Simulation summary

Within HSE06 ΔSCF on r²SCAN+rVV10 geometries, a Hf atom (bonded to 4 Cl, and to 2 O of the surface) of intact adsorbed HfCl4 on am-HfO<sub>2</sub> with a surface OH concentration of 6.7 per nm² (coverage = 0.84/nm2) (remark: its lab check passed, but had no case like this; one small patch, and a learned potential made the glass; less sure for a transition metal in a compound) is found to have a Hf 4f7/2 binding energy shift relative to the substrate peak of 1.31 eV.